* K₂InBiIBr₅ in P1: DFT (PBEsol) longitudinal acoustic velocity (polycrystalline average) 2.317 km/s, speed of sound (shear waves, polycrystal) 1.073 km/s, Debye temperature (elastic) 106.2 K
* RbAuO2 in C2/m: DFT (PBEsol) longitudinal acoustic velocity (polycrystalline average) 3.074 km/s, speed of sound (shear waves, polycrystal) 1.433 km/s, Debye temperature (elastic) 182.4 K
* MgCu₄Tl in F4̄3m: PET-OMat-S (machine-learned potential) longitudinal acoustic velocity (polycrystalline average) 3.720 km/s, speed of sound (shear waves, polycrystal) 1.836 km/s, Debye temperature (elastic) 248.5 K
* Ba₄SiGeS₄Se₄ in Pm: DFT (PBEsol) longitudinal acoustic velocity (polycrystalline average) 3.454 km/s, speed of sound (shear waves, polycrystal) 1.927 km/s, Debye temperature (elastic) 210.5 K